Computed values

Calculations on monoclinic WScCa2O6 (C2/m, #12) with HSE06 yield a volume of 12.1 Å³ per atom.